Simulation summary

compound; symmetry; functional; remark; ΔE_f [eV per atom]
orthorhombic Pt3ZnO6; No. 65; r²SCAN; -; -0.85
Zr3S2Se2Te2; P3m1; LDA; -; -1.30
cubic ScIrAg6; No. 225; HSE06; doubtful: it includes the strain energy of another functional's geometry; 0.16
tetragonal ZnTaNO2; No. 140; PBEsol; -; -1.41
SrCaHf2O6; Pmc21; r²SCAN; -; -3.64
triclinic Ti5W; No. 2; OFR2; -; 0.02
Na2AsH; I4mm; PBEsol; -; -0.31
rhombohedral Ga3Al2P2Bi3; No. 160; LDA; doubtful: it includes the strain energy of another functional's geometry; -0.08
NaGeAs; P63mc; PET-OMat-S (machine-learned potential); -; -0.28
rhombohedral ordered Cd0.5Hg0.25Zn0.25Se; No. 160; r²SCAN; -; -0.63
Sr4GeTeI2; P2/m; PET-OMAD-S (machine-learned potential); -; -1.35
tetragonal HfIn2Sn; No. 119; OFR2; -; -0.11